First-principles data

beta-molybdenum digermanide (I4/mmm, No. 139)
functional: BEEF-vdW
formation energy: -0.1 eV atom⁻¹

GaAlNP (P3m1, No. 156)
functional: MS2
remark: doubtful: it includes the strain energy of another functional's geometry
formation energy: -0.6 eV atom⁻¹

ZrNbRu2 (P4/mmm, No. 123)
functional: PET-OMat-S (machine-learned potential)
volume: 17 A^3/atom

SrMg2La (P4/mmm, No. 123)
functional: MACE-MPA-0 (machine-learned potential)
Hill-averaged shear modulus GH: 15.94 GPa
VRH Young's modulus: 39.86 GPa
elastic modulus C11: 40.45 GPa
elastic modulus C12: 21.71 GPa
elastic modulus C13: 20.26 GPa
elastic modulus C33: 34.98 GPa

InGaS2 (Pmn21)
functional: GGA-PBEsol
remark: doubtful: it relaxed to a cell whose proportions differ from the given one's by over 8%; without LO-TO splitting
highest-frequency Γ mode without LO–TO splitting: 354 cm^-1

Ta3W5 (Im-3m)
functional: LDA
volume: 16 A^3/atom

Cd2OS (P3m1, No. 156), under an applied pressure of 1.5 GPa
functional: LDA
volume: 19 A^3/atom

CuAuIn (Imma, No. 74)
functional: GGA-PBEsol
electronic DOS in a window of about ±0.2 eV centered on the Fermi energy: 0.275 states/eV per atom

TiVGe (I4/mmm, No. 139), +1% strain along [100], no Poisson relaxation
functional: HSEsol
theoretical Eg: 0.0 eV

YCd2AsO6 (R3, No. 146)
functional: r2SCAN+D3(BJ)
theoretical lowest direct bandgap: 2.565 eV

Zn8S5Te3 (P3m1)
functional: Stillinger-Weber (force field)
bulk modulus K: 105 GPa

La2Ag3Zn (Cm, No. 8)
functional: GGA-PBEsol
frequency of the lowest Γ-point optical mode (negative values denote imaginary frequencies): 50.26 cm^-1
electron-phonon mass enhancement parameter λ: 0.544
electronic mean free path ℓ at 300 K: 3.495 nm

zinc sulphide (P63mc, No. 186), biaxially strained by +3% in the (0001) plane
functional: HSE
theoretical lowest direct bandgap: 3.020 eV
experiment: unstrained ZnS (zinc blende, F-43m): band gap 3.68 eV (direct, bulk)

Zr3SSeTe4 (P3m1, No. 156), +2% (0001) biaxial strain, out-of-plane dimension fixed
functional: r²SCAN
electronic DOS in a window of about ±0.2 eV centered on the Fermi energy: 0.115 states/eV per atom

CaPt2GaGe (I4mm, No. 107)
functional: SG4
electronic DOS in a window of about ±0.2 eV centered on the Fermi energy: 0.462 states/eV per atom

La2Rh3Pt (R-3m, No. 166)
functional: r²SCAN
theoretical Eg: 0.0 eV